Simulation summary

r2SCAN+U run on Ba₁₀Ca₄MnMo₅O₃₀ (I4/m, tetragonal) finished: density = 5.80 g/cm³, energy above competing phases = 1 meV/atom
r2SCAN+rVV10 run on Cs2Ba3Ag3Au15 (R3m) finished: density = 11.62 g/cm³, energy above competing phases = 78 meV/atom, cohesive energy = 3.59 eV/atom, states at Fermi level = 0.29 per eV per atom
DFT (r2SCAN) run on Sc₂FeCo₃ (R3̄m, rhombohedral) finished: density = 6.42 g/cm³, energy above competing phases = -7 meV/atom, cohesive energy = 4.76 eV/atom, states at Fermi level = 0.64 per eV per atom
r2SCAN+U run on Cs₁₆Li₁₆Co₇O₂₈(SO₄) (P1, triclinic) finished: density = 4.43 g/cm³, energy above competing phases = 37 meV/atom
DFT (r2SCAN) run on Ca8PbSn3O16 (P2/m) finished: density = 5.12 g/cm³, energy above competing phases = 1 meV/atom, cohesive energy = 5.31 eV/atom
r2SCAN+rVV10 run on ZnGe₂P₂ (I4₁/amd, tetragonal) finished: density = 4.44 g/cm³, energy above competing phases = 51 meV/atom, cohesive energy = 3.55 eV/atom
DFT (r2SCAN) run on ZrTiW2N5 (R3m) finished: density = 10.45 g/cm³, cohesive energy = 6.54 eV/atom, states at Fermi level = 0.223 per eV per atom
DFT (r2SCAN) run on BeB₁₂H₁₂ (P4₂/m, tetragonal) finished: density = 1.25 g/cm³, energy above competing phases = 37 meV/atom, cohesive energy = 4.42 eV/atom
r2SCAN+U run on Ba2NiTiO6 (P-3m1) finished: density = 5.66 g/cm³, energy above competing phases = 69 meV/atom
r2SCAN+rVV10 run on RbCuTe (P4/nmm) finished: density = 5.36 g/cm³, energy above competing phases = 96 meV/atom, cohesive energy = 3.08 eV/atom
r2SCAN+U run on Ca₇BeMn₈Te₈O₄₈ (P1, triclinic) finished: density = 4.74 g/cm³, energy above competing phases = 27 meV/atom
DFT (r2SCAN) run on lithium gadolinium double molybdate (LiGdMo₂O₈) (P2/c, monoclinic) finished: density = 5.45 g/cm³, energy above competing phases = 18 meV/atom, cohesive energy = 5.85 eV/atom; vs experimental value: LiGdMo2O8 (scheelite, I41/a): density = 5.25 g/cm³ (single crystal, X-ray)
DFT (r2SCAN) run on Ta₄Os₄Ir₄Zn₃Al (P4̄3m, cubic) finished: density = 17.30 g/cm³, energy above competing phases = 58 meV/atom, cohesive energy = 6.80 eV/atom, states at Fermi level = 0.63 per eV per atom
r2SCAN+rVV10 run on AgAuIn₂S₄ (I4̄2m, tetragonal) finished: density = 5.73 g/cm³, energy above competing phases = 92 meV/atom, cohesive energy = 3.50 eV/atom
DFT (r2SCAN) run on Co5Cu3Al7Si (R3m) finished: density = 6.16 g/cm³, energy above competing phases = 65 meV/atom, cohesive energy = 4.44 eV/atom, states at Fermi level = 0.39 per eV per atom
r2SCAN+rVV10 run on K10Cu9Hf10Se30 (Amm2), no spin finished: density = 6.07 g/cm³, cohesive energy = 4.60 eV/atom, states at Fermi level = 0.096 per eV per atom